Computed values

Formula  System  Theory  Average Born effective charge of N perpendicular to the c axis [e]  Average Born effective charge of N along the c axis [e]
wurtzite GaN with Mg on 4.17% of the cation sites and Sn on 4.17% of the cation sites  stress-free, one quasi-random Ga44Mg2Sn2N48 cell  r2SCAN+rVV10  -2.63  -2.77
wurtzite Ga0.75Sc0.25N with Gd on 4.17% of the cation sites  stress-free, one quasi-random Ga34Sc12Gd2N48 cell  r2SCAN+rVV10  -2.81  -2.95
wurtzite Al0.67Sc0.33N with B on 16.7% of the cation sites  (0001) film at -2% biaxial strain, one quasi-random Al24Sc16B8N48 cell  r2SCAN+rVV10  -2.81  -2.85
Y-substituted wurtzite Al0.67Sc0.33N (16.7% cation-site substitution)  (0001) film, -2% biaxial strain, one Al24Sc16Y8N48 SQS  r2SCAN+rVV10  -2.89  -2.99